Computed values

Within DFT (r2SCAN), BaAl4 (I4/mmm) (+3% biaxial strain in the (001) plane) is found to have a strain normal to the (001) plane of -1.939 %.

beta-tin elemental silicon (I4_1/amd, #141) ((001) plane strained biaxially by -1%) was studied in DFT (PBEsol), where its strain normal to the (001) plane equals 0.614 %.

Within DFT (PBEsol), potassium aluminum telluride (KAlTe2) (I4/mcm, #140) ((001) plane strained biaxially by -1%) is found to have a strain normal to the (001) plane of 0.303 %.

Within DFT (PBE), In5N2Sb3 (I-4m2, #119) ((001) plane strained biaxially by +0.8%) is found to have a strain normal to the (001) plane of -1.206 %.

Within DFT (PBE), Cd2SSe (P-4m2, #115) ((001) plane strained biaxially by +0.75%) is found to have a strain normal to the (001) plane of -1.043 %.

Within DFT (PBE), the Y-Rh-Zn compound Y2RhZn (P4/mmm, #123) ((001) plane strained biaxially by -3%) is found to have a strain normal to the (001) plane of 3.734 %.

O5SiZn3 (P4/nmm, #129) ((001) plane strained biaxially by -0.5%) was studied in DFT (PBE), where its strain normal to the (001) plane equals 0.502 %.

rubidium copper telluride (RbCuTe) (P4/nmm, #129) ((001) plane strained biaxially by +0.5%) was studied in DFT (PBE), where its strain normal to the (001) plane equals -0.526 %.

Within DFT (PBE), AlAs2Ga2P (I-4m2, #119) ((001) plane strained biaxially by +3%) is found to have a strain normal to the (001) plane of -2.670 %.

Within DFT (PBEsol), AgH8Li3N4 (I-4, #82) ((001) plane strained biaxially by +1.5%) is found to have a strain normal to the (001) plane of -0.885 %.

Within DFT (PBEsol), BaPbTi2O6 (I4mm) (+0.8% biaxial strain in the (001) plane) is found to have a strain normal to the (001) plane of -1.273 %.

Ge9Si (I-4m2, #119) ((001) plane strained biaxially by +2.4%) was studied in DFT (r2SCAN), where its strain normal to the (001) plane equals -1.754 %.

Within DFT (PBE), Ba2Cd2BiAsF2 (P4mm) (+1% biaxial strain in the (001) plane) is found to have a strain normal to the (001) plane of -1.170 %.

Within DFT (PBEsol), L10-ordered GaMn ((001) plane strained biaxially by +1.5%) is found to have a strain normal to the (001) plane of -1.984 %.

barium titanium tantalum oxide (Ba2TiTaO6) (P4/mmm, #123) ((001) plane strained biaxially by +1%) was studied in DFT (PBEsol), where its strain normal to the (001) plane equals -0.616 %.

Within DFT (r2SCAN), CsAgF3 (I4/mcm) (+1.6% biaxial strain in the (001) plane) is found to have a strain normal to the (001) plane of -1.200 %.

platinum manganese (MnPt) (P4/mmm, #123) ((001) plane strained biaxially by +1%) was studied in DFT (PBEsol) (remark: doubtful: the run may have ended in a false, metastable or unconverged electronic or spin state), where its strain normal to the (001) plane equals -1.066 %.

the Ru-Cu-Al compound RuCu2Al6 (I4/mmm, #139) ((001) plane strained biaxially by -1.5%) was studied in DFT (PBEsol), where its strain normal to the (001) plane equals 1.648 %.

Within DFT (PBEsol), As2P2Zn4Zr (P4/mmm, #123) ((001) plane strained biaxially by +1%) is found to have a strain normal to the (001) plane of -0.598 %.

potassium lithium telluride (KLiTe) (P4/nmm, #129) ((001) plane strained biaxially by +3%) was studied in DFT (PBEsol), where its strain normal to the (001) plane equals -2.574 %.

calcium manganese nitride (Ca2Mn2N) (P4/mmm, #123) ((001) plane strained biaxially by -0.5%) was studied in DFT (PBE), where its strain normal to the (001) plane equals 0.186 %.

potassium nickel oxide (K2NiO2) (I4/mmm, #139) ((001) plane strained biaxially by -1.2%) was studied in DFT (PBEsol), where its strain normal to the (001) plane equals 0.594 %.

cadmium zinc sulfide (CdZn2S3) (I-4m2, #119) ((001) plane strained biaxially by -2%) was studied in DFT (PBE), where its strain normal to the (001) plane equals 2.373 %.

rutile nickel difluoride (P4_2/mnm, #136) ((001) plane strained biaxially by +0.8%) was studied in DFT (r2SCAN), where its strain normal to the (001) plane equals -0.705 %.

barium calcium tin oxide (BaCaSn2O6) (P4/mmm, #123) ((001) plane strained biaxially by -0.8%) was studied in DFT (LDA), where its strain normal to the (001) plane equals 0.450 %.

rutile magnesium difluoride ((001) plane strained biaxially by -1.2%) was studied in DFT (PBEsol), where its strain normal to the (001) plane equals 0.800 %.

Within DFT (PBEsol), hafnium zirconium oxide (Hf3ZrO8) (P-42m, #111) ((001) plane strained biaxially by -2.4%) is found to have a strain normal to the (001) plane of 1.188 %.

WReO6 (P4/mmm) (+1.5% biaxial strain in the (001) plane) was studied in DFT (PBE), where its strain normal to the (001) plane equals -0.215 %.

Within DFT (PBE), cobalt nickel silicide (CoNiSi4) (P4/mmm, #123) ((001) plane strained biaxially by +0.5%) is found to have a strain normal to the (001) plane of -0.578 %.

chalcopyrite copper gallium selenide (I-42d, #122) ((001) plane strained biaxially by +1%) was studied in DFT (PBE), where its strain normal to the (001) plane equals -1.155 %.

Within DFT (PBEsol), Na2Mg2CS (P4mm) (+0.75% biaxial strain in the (001) plane) is found to have a strain normal to the (001) plane of -0.491 %.

HgZn3S4 (P-4m2) (-2.4% biaxial strain in the (001) plane) was studied in DFT (PBEsol), where its strain normal to the (001) plane equals 2.986 %.